diffusion of the interstitial Al along the Σ5 (210)[001] symmetric tilt grain boundary in rock-salt TiN
functional: RPBE
remark: not checked against measurements
migration activation energy Ea,m parallel to [001]: 0.42 eV

zinc-blende gallium(III) arsenide in #216, manganese interstitial migration, path: the lowest for long-range travel, charge +1
functional: r2SCAN
Em: 0.31 eV

diffusion of the interstitial O along the Σ3 (111)[1-10] symmetric tilt grain boundary in fluorite NiSi2
functional: PBEsol
remark: not checked against measurements
migration activation energy Ea,m parallel to [1-10]: 1.44 eV
migration activation energy Ea,m parallel to [11-2]: 1.44 eV
lowest-direction migration energy relative to bulk: 0.70 eV
migration barrier in the easiest direction minus the bulk's, plus the segregation energy: -0.89 eV

molybdenum phosphide (MoP) in #187, silicon interstitial migration
functional: RPBE on r2SCAN geometries
remark: not checked against measurements
energy barrier for migration parallel to [001]: 0.84 eV
migration barrier in all three dimensions: 1.16 eV
transition-state solution energy of Si, highest saddle, vs. elemental bulk Si: 5.45 eV

diffusion of the Mo vacancy along the coincidence interface of tetragonal MoSi2(110) with two sheets of graphene, matched at 4:13 surface cells, rotated by 13.9°, graphene strained by 2.1% and 1.8%
functional: rev-vdW-DF2
remark: the same calculation in r2SCAN missed its lab check; an idealized interface
migration activation energy Ea,m parallel to [-111]: 2.30 eV
activation energy for in-plane migration normal to [-111]: 2.30 eV
lowest-direction migration energy relative to bulk: -3.11 eV
migration barrier in the easiest direction minus the bulk's, plus the segregation energy: -5.15 eV

Ta2C in P-3m1, Ir migration by the vacancy mechanism, on Ta's site, paired with a vacancy of Ta
functional: RPBE on r2SCAN geometries
remark: not checked against measurements; activation energies built on it missed their lab check
in-plane migration barrier, (001) plane: 2.70 eV
Em (3D), upper bound: 3.31 eV
highest saddle-point energy for solute jumps, relative to the most stable solute–vacancy pair: 2.53 eV

IrO2 in P42/mnm, Zn migration by the vacancy mechanism, on Ir's site, paired with a vacancy of Ir
functional: PBEsol on r2SCAN geometries
remark: not checked against measurements; a structure wasn't relaxed in its final electronic state; activation energies built on it missed their lab check
energy barrier for migration parallel to [1-10]: 4.13 eV
in-plane (110) migration barrier, upper bound: 4.83 eV
Em (3D), upper bound: 5.01 eV
highest saddle-point energy for solute jumps, relative to the most stable solute–vacancy pair: 2.08 eV

vanadium mononitride (VN) in #187, vacancy-assisted zirconium migration, on V's site, paired with a vacancy of V
functional: optB86b-vdW on r2SCAN geometries
remark: not checked against measurements; a structure wasn't relaxed in its final electronic state; activation energies built on it missed their lab check
in-plane migration barrier, (001) plane: 2.88 eV
Em (3D), upper bound: 3.11 eV
highest saddle-point energy for solute jumps, relative to the most stable solute–vacancy pair: 1.98 eV

divanadium nitride (V2N) in #162, iridium interstitial migration
functional: RPBE on r2SCAN geometries
remark: not checked against measurements
in-plane migration barrier, (001) plane: 2.67 eV
Em (3D), upper bound: 3.18 eV
transition-state solution energy of Ir, highest saddle, vs. elemental bulk Ir: 7.03 eV

molybdenum (Mo) in #229, vacancy-assisted scandium migration, on Mo's site, paired with a vacancy of Mo
functional: optB86b-vdW on r2SCAN geometries
remark: not checked against measurements
migration barrier in all three dimensions: 1.25 eV
highest saddle-point energy for solute jumps, relative to the most stable solute–vacancy pair: 0.69 eV
solute–vacancy binding energy (positive = attractive): 0.06 eV

diffusion of the interstitial B along the (103)[010] symmetric tilt grain boundary in C11b MoSi2
functional: r2SCAN
remark: not checked against measurements
migration activation energy Ea,m parallel to [010]: 2.77 eV
migration activation energy Ea,m parallel to [-301]: 2.83 eV
lowest-direction migration energy relative to bulk: 0.61 eV
migration barrier in the easiest direction minus the bulk's, plus the segregation energy: 0.10 eV

zinc-blende indium(III) phosphide, zirconium interstitial migration, path: the lowest for long-range travel, charge +4
functional: PBEsol
Em: 2.31 eV